Simulation summary

r2SCAN+rVV10 run on brookite TiO2 with 2 Mg for Ti and 2 O vacancies in 8 formula units, lowest arrangement found, stress-free, space group P-1 (remark: not checked against measurements; the brookite cell is partly reconstructed; the brookite cell's phonons weren't tested) finished: shortest unit-cell edge = 5.141 Å, intermediate unit-cell length = 5.292 Å, maximum lattice parameter = 10.155 Å, V_cell/Z = 33.41 Å³, largest displacement magnitude u_max from ideal positions = 1.51 Å